Calculated properties

At the r²SCAN+rVV10 level, the (0001) surface of chair graphane (CH) shows a surface energy σ of 0.14 J m-2. At the DFT-r2SCAN level, monoclinic CuZnSc2GaO6 in C2/m shows a mass density of 4.90 g/cc, a ΔE vs. competing phases of 23 meV atom⁻¹ and a cohesive energy (E_coh) of 5.62 eV per atom. According to DFT-r2SCAN, the (011) surface of orthorhombic Na2Li2ZnTeO6 in Fddd has a surface energy σ of 0.67 J m-2. According to DFT-r2SCAN, Fe3Pd2Au in C2/m has a modulus of rigidity (G) of 48 GPa and a Young's modulus (Y) of 131 GPa. According to DFT-r2SCAN, the (010) surface of triclinic Sr24HfOsW6N32 in P1 (remark: may be polar) has a surface energy σ of 0.93 J m-2. According to DFT-r2SCAN, monoclinic BaTiW29Al4Ge2B32 in P2/m has a γ (most stable face and termination) of 0.61 J m-2 and a WF of the most easily formed facet in its most stable termination of 1.45 eV. According to DFT-r2SCAN, tetragonal La4O5Te in I-4m2 has an average volume per atom of 20.5 Å^3/atom. According to r²SCAN+rVV10, (H3O)2(N2O5)(NO3)2 in C2 has a mass density of 1.85 g/cc, a ΔE vs. competing phases of 25 meV atom⁻¹ and a cohesive energy (E_coh) of 3.62 eV per atom. At the r²SCAN+rVV10 level, orthorhombic TaS2 in Ama2 shows a formation energy from the elements of -1.20 eV per atom. In the lab, TaS2 (hexagonal) shows a formation enthalpy of -354 kJ/mol (298 K). At the r²SCAN+rVV10 level, tetragonal CsRu4GaAl2Ge in P4/nmm shows a net magnetization of 0.00 μB per atom. According to derived from HSE06, and from the study of doping limits (r²SCAN+rVV10, against HSE06's band edges), CuAl21S32 in P-4m2 has a separation of the n-type and p-type Fermi-level pinning energies of 0.41 eV. At the r²SCAN+U level, cubic KLaBiSb3O11 in P23 shows a mass density of 6.84 g/cc and a ΔE vs. competing phases of 41 meV atom⁻¹. According to r²SCAN+rVV10, the (110) surface of orthorhombic IrSiTe in Fdd2 has an E_vac − E_F of 4.74 eV. At the DFT-r2SCAN level, the (110) surface of HfTiC2 in P4/mmm (slab: large) shows a H adsorption energy (r2SCAN) of -0.57 eV, a r2SCAN E_ad(OH) of -0.19 eV and a difference in adsorption energy (H minus OH) at the r2SCAN level of -0.38 eV. According to r²SCAN+U+rVV10, with faces that a learned potential relaxed and DFT didn't, cubic SrTiO3 in Pm-3m has a formation energy of a 5 nm nanoparticle from MLIP-relaxed slabs (no DFT relaxation) of -3.359 eV per atom. According to DFT-r2SCAN, K2PdS in P63/mmc has a net magnetization of 0.00 μB per atom. According to DFT-r2SCAN, CaTi4O6 in Cmcm has a maximum atomic magnetic moment μ_max of 0.40 μB, a magnetic polarization J of 0.00 T, a magnitude of the spin polarisation P at the Fermi energy of 0.00 % and an energy of the lowest non-ferromagnetic order relative to the ferromagnetic state of -11 meV per magnetic atom. At the DFT-r2SCAN level, tetragonal MgGa2GeN4 in P-42m shows a clamped-ion permittivity ε_∞ computed with the r2SCAN functional of 5.24. At the r²SCAN+U level, GaVF5 in C2/c (remark: the magnetic order is undecided) shows a net magnetization of 0.43 μB per atom. At the DFT-r2SCAN level, the (131) surface of monoclinic Na2AgZn2TaO6 in C2/m shows a surface energy σ of 0.71 J m-2. According to DFT-r2SCAN, tetragonal W2NiRu in P4/mmm has a bulk modulus of 305 GPa. According to r²SCAN+U, monoclinic Ni4Al2Ti9O25 in P2_1/m has a mass density of 4.19 g/cc and a ΔE vs. competing phases of 33 meV atom⁻¹. According to DFT-r2SCAN, orthorhombic Pt4InGe3 in Cmc2_1 has a bulk modulus of 147 GPa. According to DFT-r2SCAN, ScTiCo2Si2 in P21/m has a net magnetization of 0.01 μB per atom. At the DFT-HSE06 level, tetragonal PbSm2ZrO7 in P4_122 (remark: 4f levels left out) shows a computed lowest direct bandgap of 3.36 eV. At the DFT-r2SCAN level, LiTaN2 in R-3m shows a modulus of rigidity (G) of 104 GPa and a Young's modulus (Y) of 253 GPa. According to r²SCAN+rVV10, orthorhombic CsBa4Si5 in Cmcm (remark: the magnetic order is undecided) has a maximum atomic magnetic moment μ_max of 0.06 μB, a magnetic polarization J of 0.02 T and a magnitude of the spin polarisation P at the Fermi energy of 8 %. At the an optimally tuned hybrid (PBE-based, with a spin-orbit correction) level, Zn3WN4 in Pmn21 shows a computed E_g^dir − E_g (optimally tuned hybrid) of 0.20 eV. At the DFT-r2SCAN level, a neutral oxygen vacancy defect (Va_O) in triclinic NiV11O18 in P1 shows a vacancy-induced change in total magnetic moment of 2 μB. According to DFT-HSE06, orthorhombic Mn3MoN4 in Pmn2_1 has an average volume per atom of 12.9 Å^3/atom. At the DFT-r2SCAN level, the (10-14) surface of rhombohedral Sc2InS in R-3m shows a surface energy σ of 0.83 J m-2. According to r²SCAN+U, triclinic Mg4NbV4P15O48 in P1 (remark: the magnetic order is undecided) has a net magnetization of 0.17 μB per atom.